{"compound": "Ag diffusion along the coincidence interface between Cu (111) and the (0001) face of β-Si₃N₄", "system": "commensurate 9:1 interface supercell, rotated 0°, Si₃N₄ strained -0.3%/-0.3%", "method": "RPBE", "remark": "the same calculation in r2SCAN missed its lab check; an idealized interface", "Ag_Cu–V_Cu pair migration barrier along [1̄01] [eV]": 1.01, "Ag_Cu–V_Cu pair migration barrier along [12̄1] [eV]": 1.01}
{"compound": "amorphous In-Ga oxide (In:Ga = 1:2)", "system": "O atom (neighbours Ga at 2.04 Å (which has 5 O), In at 2.14 Å (5 O), In at 2.26 Å (6 O), In at 2.26 Å (5 O); 2.24 Å from the defect) at an O vacancy (charge +2; the missing O was bonded to 3 In and 1 Ga; nearest metals In at 2.3 Å, In at 2.3 Å, Ga at 2.5 Å, In at 2.9 Å and Ga at 3.6 Å)", "method": "r2SCAN with half a core hole", "remark": "such values missed their lab check; a learned potential made the glass; includes a lasting rearrangement of the glass", "E_onset(with defect) − E_onset(without defect) for the same atom's O K-edge absorption [eV]": -0.02, "O K-edge absorption centroid shift relative to the same atom without the defect [eV]": -0.69}
{"compound": "zinc-blende GaAs", "space_group": "F-43m", "system": "Au on Ga's site, net spin 2 μB at charge 0 and 1 μB at charge -1", "method": "HISS", "remark": "the spin is unsure", "mass-weighted atomic displacement between the relaxed 0 and -1 charge states [amu^½ Å]": 2.68, "largest single-atom relaxation between charge states 0 and -1 [angstrom]": 0.11}
{"compound": "initially bare W(110), then modified (added H: 7.1 per nm²)", "system": "recoil ejection of WH from the surface, kick along the outward normal to the group WH as a whole with ligands that it shared with its neighbours, which has 10 W-W, 2 W-H and 2 H-W bonds to the surface and whose W lies 1.07 Å below the highest atom, 0.85 nm² cell at 0 K, one trajectory after a recoil of 11.43 eV", "method": "r2SCAN molecular dynamics", "polar emission angle as the W comes clear of the surface [degrees]": 18, "in-plane kinetic energy of W on leaving the surface [eV]": 0.08, "kinetic energy of the substrate when W clears the surface [eV]": 0.49, "maximum displacement magnitude among slab atoms when the W recoil has just cleared the surface [angstrom]": 0.36}
{"compound": "Ce-doped t-ZrO₂ (P42/nmc, 12.5% Ce on cation sites)", "system": "epitaxially strained to the (001) plane of the polar phase at -2% biaxial strain, in its own lowest-energy orientation, single Zr₂₈Ce₄O₆₄ SQS", "method": "HSE06 on r2SCAN+rVV10 geometries", "remark": "not checked against measurements", "energy of the highest filled state with respect to the polar Pca2_1 film's, with the anions as the alignment reference [eV]": -0.19, "conduction band edge relative to that of the polar Pca21 film, with levels aligned at the anions [eV]": -0.08}
{"compound": "monoclinic HfO2", "space_group": "P21/c", "system": "interstitial Fe, net spin 4 μB at charge +2 and 3 μB at charge +1", "method": "r2SCAN", "remark": "the spin is unsure; a lower electronic state was found; the host also self-traps holes; such values missed their lab check", "emission FWHM at 0 K for hole capture in charge state +1 [eV]": 0.49}
{"compound": "interstitial C at the Σ5 (310)[001] STGB in CaF2-type CoSi₂", "system": "solute coverage of one atom per 0.89 nm²", "method": "r2SCAN", "remark": "not checked against measurements; it's nearly two separate defects in one place", "segregation energy from its most stable form, which pushes one Co off its site into an interstice, in bulk CoSi2 (negative if bound) (most stable site) [eV]": -1.33}
{"compound": "amorphous In-Ga-Zn oxide (In:Ga:Zn = 5:1:3)", "system": "O atom (neighbours Ga at 1.83 Å (which has 4 O), In at 2.07 Å (5 O), In at 2.18 Å (6 O)), defect-free, quenched sample 5, 1 eV broadening, energy scale calibrated to ZnO's measured peak", "method": "r2SCAN with a full core hole", "remark": "such values missed their lab check; a learned potential made the glass", "rising-edge energy at 0.25 Mb in the O K-edge absorption spectrum [eV]": 532.23, "O K-edge absorption centroid position in the 528–548 eV window [eV]": 538.10, "energy of the 1st of 2 peaks in the oxygen K-edge X-ray absorption spectrum [eV]": 534.4, "O K-edge XAS peak position (peak 2 of 2) [eV]": 537.0}
{"compound": "α-Al2O3", "space_group": "R-3c", "system": "Ca on Al's site next to Hf on Al's site, charge 0", "method": "r2SCAN", "remark": "such values missed their lab check, which had only other elements", "initial-state Al 2p core-level binding-energy shift relative to the perfect crystal, averaged over 2 atoms 2.9 Å from the defect center [eV]": -0.10, "initial-state Al 2p core-level binding-energy shift relative to the perfect crystal, averaged over 3 atoms 3.0 Å from the defect center [eV]": 0.08}
{"compound": "an O vacancy near the interface of HfO2/SiO2 on Si(001) (model 2)", "system": "0.6 Å into the amorphous SiO2 from interface 3, the second interface of SiO2 with HfO2, at a site bonded to 1 Hf + 1 Si, Fermi level at the VBM of Si, against O2 molecules", "method": "r2SCAN", "remark": "one site in one model; not checked against measurements", "ΔHf (q = +1) [eV]": 6.18, "ΔHf (q = 0) [eV]": 5.94}
{"compound": "hydrogen-terminated germanium (110) with one Ge-H bond per top-layer atom", "system": "etch step (*Ge)(*GeH)GeCl2 → the surface without it + GeCl2(g) (GeCl2 leaving; once the site has reacted with 1 HCl), A_cell = 1.36 nm²", "method": "HSE06-D3(BJ)//r2SCAN+rVV10", "remark": "its k-points omit Γ, so the gap may be too wide", "computed HOMO–LUMO gap of the thin slab before the step, including surface states [eV]": 2.12, "slab HOMO energy vs. vacuum before the reaction step [eV]": -5.54, "energy of the lowest unoccupied state of the initial slab, referenced to vacuum [eV]": -3.43, "computed thin-slab band gap including surface states at the transition state [eV]": 0.95, "computed electronic band gap of the thin slab model at the end of the step, including surface states, with any evolved gas removed [eV]": 1.76, "vacuum-aligned highest occupied level of the product slab, free of gaseous products [eV]": -5.18}
{"compound": "AlN(10-10), with one NH2 on each top Al and one H on each top N", "system": "band of the rock of NH2 bonded to Hf (mixed with the antisymmetric Hf-N stretch of NH2 bonded to Hf; the higher in wavenumber of 2 such; one mode per cell) at the reacting site before the step N-H* + N-Hf(NH2)3* → (N)2Hf(NH2)2* + NH3 (earlier: HfCl4 binds at N-H and loses Cl as HCl, then NH3 replaces the grafted group's Cl with NH2, releasing HCl (three times)), 0.9 nm² cell", "method": "r2SCAN+rVV10", "contribution of the assigned motion to the band [%]": 29}